Computed values

| Compound | Space group | Case | Functional | Remark | Result |
|---|---|---|---|---|---|
| Co3Si | I4/mcm | point defect Zn_Si, sublattice concentration 1/8 | r²SCAN | doubtful | density of states within about 0.4 eV of the Fermi level 0.800 states/eV per atom; spin polarisation near the Fermi level -48.77 %; net spin moment of the cell 36.42 μB; largest spin moment on one atom 1.636 μB |
| V9Te2Se6 | P1 | - | HSE06 | doubtful: it includes the strain energy of another functional's geometry | formation energy -0.68 eV/atom |
| ZrZn2Ge2 | Cmcm | (100) slab, thickness t = 7.6 Å | HSE06 | - | density of states within about 0.2 eV of the Fermi level 0.339 states/eV per atom |
| Au6Ag2Ge | Cmmm | (010) surface, 14.1 Å film | r²SCAN | - | work function 4.93 eV |
| fluorite-type Sn2Pt | - | point defect Y_Pt, sublattice concentration 1/8 | r2SCAN+SOC | - | density of states within about 0.4 eV of the Fermi level 0.370 states/eV per atom |
| AlRh2Nb | - | (110) film, thickness: approx. 8 Å | HSE06 | - | density of states within about 0.2 eV of the Fermi level 0.640 states/eV per atom |
| TiMoTe4 | P-6m2 | point defect Li_i[0], 24-atom supercell, elemental reference states | rev-vdW-DF2 | - | formation energy -1.02 eV |
| Na3B20 | P2/m | point defect F_B (site 2 of 6), sublattice concentration 1/40 | PBEsol | - | density of states within about 0.4 eV of the Fermi level 0.088 states/eV per atom |
| InMgCa | P31m | point defect Va_Mg[0], 27-atom host supercell | r²SCAN | - | density of states within about 0.4 eV of the Fermi level 0.589 states/eV per atom |
| GaFe7 | I4/mmm | point defect Va_Ga[0], 32-atom host supercell | PBEsol+DMFT | - | largest lasting moment of a d shell in the paramagnet 2.302 μB; largest instantaneous moment of a d shell 2.599 μB |
| Cd4ZnSSe4 | R3m | (11-20) surface, 6.3 Å film | HSE06 | - | ionization potential 6.24 eV |
| ScLu2Rb3Po6 | C2/m | - | HSE06 | - | bulk modulus 27 GPa |
| SnZnSeTe | - | neutral Sn-on-Zn antisite in a sheet, 36-atom cell, from the pure elements | SOGGA | doubtful: it includes the strain energy of another functional's geometry | formation energy 0.85 eV |
| Ni12Pd2PtFe | Pmm2 | point defect Va_Ni[0] (site 5 of 8), 32-atom supercell, elemental reference states | r²SCAN | - | formation energy 0.99 eV |
| KGaSb4 | Pnma | Si substituting for Ga, 1 in 8 | HSE06 | doubtful | substitution energy 1.10 eV |
| Ti2ZrSe6 | C2/m | sheet, 1L | HSE06+D3(BJ) | - | theoretical smallest direct gap 0.603 eV |
| MnSr2O3F | P4/nmm | (100) slab, thickness t = 9.5 Å | r²SCAN | not the ground state | density of states within about 0.2 eV of the Fermi level 0.073 states/eV per atom; spin polarisation near the Fermi level 100 %; largest spin moment on one atom 3.390 μB |
| MgNaRbO2 | - | (001) film, approximately 9 Å thick, indexed in the unit cell of the ordered structure | PBEsol | - | electron affinity 1.79 eV |
| gamma′-Co3Ta | - | point defect Re_Co, sublattice concentration 1/24 | MS-B86bl | doubtful: it includes the strain energy of another functional's geometry | substitution energy 1.01 eV |
| chalcopyrite copper aluminium diselenide | - | point defect C_Se, 3.12% C doping | LDA | - | largest spin moment on one atom 0.000 μB |
| V2Ta3Ti3C4 | P3m1 | point defect Mo_Ta (site 2 of 3), sublattice concentration 1/12 | r2SCAN+rVV10 | doubtful: it includes the strain energy of another functional's geometry | substitution energy 1.32 eV |
| GdOCl | P4/nmm | - | LDA | - | largest spin moment on one atom 6.856 μB |
| InGaS3 | Cmc21 | - | SevenNet-l3i5+D3(BJ) (machine-learned potential) | - | formation energy -0.73 eV/atom |
| strontium monotelluride (SrTe) | P63/mmc | - | PBEsol | - | formation energy -1.68 eV/atom |
| GaRu4Ti5 | P4/mmm | - | r²SCAN | - | lattice constant a 3.084 Å; lattice constant c 15.36 Å; density 8.106 g/cm³; mean distance to the nearest neighbour 2.651 Å; shortest distance between two atoms 2.627 Å |
| CaRuIrSi2 | I-4m2 | (100) surface, 8.2 Å film | v2-sregTM | - | work function 4.32 eV |
| Ti2Si3 | Fmmm | point defect As_Si (site 1 of 2), sublattice concentration 1/18 | BEEF-vdW | - | density of states within about 0.4 eV of the Fermi level 0.398 states/eV per atom |
| Ni6Fe | I4/mmm | (100) slab, thickness t = 4.9 Å | r²SCAN | doubtful: the cells may differ in a second way, such as a distortion that only some of them made, so their differences needn't come from the stated change | mean distance to the nearest neighbour 2.389 Å; distance between the film's outermost nuclei 3.774 Å; shortest distance between two atoms 2.380 Å |
| Sn2Cu2P3Sb | C2 | - | vdW-DF2 | - | density of states within about 0.4 eV of the Fermi level 0.421 states/eV per atom |
| HgK2SiTe4 | I-42m | point defect Ga_Hg, sublattice concentration 1/4 | mBEEF | - | theoretical widest gap near the Fermi level 1.151 eV; theoretical gap between filled and empty levels 0.000 eV |
| NiFe4CuO8 | C2/m | point defect Mn_Fe (4-fold site), 12.5% Mn doping | r²SCAN | doubtful | net spin moment of the cell 40.99 μB; largest spin moment on one atom 4.074 μB |
| Cd6TeS4Se | Cm | - | LDA | doubtful: it includes the strain energy of another functional's geometry | formation energy -0.57 eV/atom |